Calculated properties

fcc Ir [111]-tilt asymmetric GB ($\bar{1}$ 5 $\bar{4}$)/($\bar{1}$ 2 $\bar{1}$) (19.1°) by r2SCAN => interface excess volume per area 0.37 Å, shortest Ir-Ir contact 2.43 Å
gas-phase reaction ZnHPh → Zn + C6H6 by transition-state theory on PBE0-D3(BJ) (remark: not checked against measurements) => decadic logarithm of k∞ in s⁻¹ at a temperature of 200 °C -21.5, decadic logarithm of k∞ in s⁻¹ at a temperature of 300 °C -15.2, decadic logarithm of k∞ in s⁻¹ at a temperature of 400 °C -10.8
gas-phase dissociative electron attachment e⁻ + Zn(OH)(Me-amd) → Zn(OH)⁻ + Me-amd, Me-amd: N,N'-dimethylacetamidinato by PBE0-D3(BJ)//ωB97X-D3(BJ) (remark: not checked against measurements) => thermodynamic threshold (T = 0 K) 2.03 eV
a-SiO$_2$ slab with 4.1 surface OH per nm², tetraisopropoxohafnium adsorbed on a full inhibitor layer of acetic acid (bound by AcOH + OH* → C2H3O2* + H2O; 3.4 per nm²), less one molecule per cell,, 1.45 nm² cell, gas at 10 Pa by transition-state theory on HSE06-D3(BJ)//r2SCAN+rVV10 (remark: not checked against measurements; one patch of a glass that a learned potential made; the slab has a lower form; with estimated vibrations) => log10 of the equilibrium fractional coverage of the molecular (non-dissociated) precursor state at 250 °C, ignoring its reactions -2.6
clean W(100), one impact of a neutral 8 eV He atom, incident along the normal, on a line that passes 0.70 Å from W at the top and 1.64 Å from W 1.5 Å below the top, slab at 0 K by r2SCAN molecular dynamics (remark: one trajectory, not a mean) => kinetic energy of the remaining atoms at the end of the simulation (113 fs) 0.13 eV, rise in the system's potential energy when the run ends at 113 fs 0.22 eV, final energy loss to the surrounding solid through damping after 113 fs 0.02 eV
SiH2Cl2 adsorbed on hydroxylated anatase TiO2(001), with 4.7 terminal OH per nm², coverage 0.78 per nm², intact by HSE06-D3//r2SCAN+rVV10 (remark: not checked against measurements; partly dissociated, with a bond stretched by over 18%; the real surface's reconstruction is left out) => E$_{slab}$+ads − E$_{slab}$ − E$_{ads}$,free -0.89 eV
germanium, B$_\text{Ge}$-F$_\text{i}$ complex, in its lowest form at each charge by HSE06 (remark: the pair may not be bound) => trap level E$_t$ − E$_v$ (0/2-) 0.68 eV, pressure coefficient of the energy separation from the VBM up to the (0/-2) level -35 meV/GPa, ∂(E$_{CBM}$ − ε(0/-2))/∂P 87 meV/GPa
W(CO)$_6$/H/Si$_{0.5}$Ge$_{0.5}$(100)-(2×1) with 1 ML H, i.e. one H per surface dimer atom, coverage 0.82 per nm², intact by RPBE-D3//r2SCAN+rVV10 (remark: not checked against measurements; one random arrangement of the alloy) => E$_{slab}$+ads − E$_{slab}$ − E$_{ads}$,free -0.43 eV